DD-PBE0 on HSE06 geometries predicts that a complex of Cu replacing Zn and a Zn vacancy defect in wurtzite zinc(II) oxide in P6$_3$mc (charge -2, spin 1/2, about Cs symmetry, nucleus: Zn with 4 O at 1.95 to 1.98 Å, 3.23 Å from the atom with the most spin, mean of 2 alike) (remark: the isotropic part lacks core polarization) has an isotropic part of the zinc-67 hyperfine coupling of -1.05 MHz and a Zn-67 anisotropic HFCC A$_{dip}$ (A∥ = A$_{iso}$ + 2A_dip) of 0.08 MHz.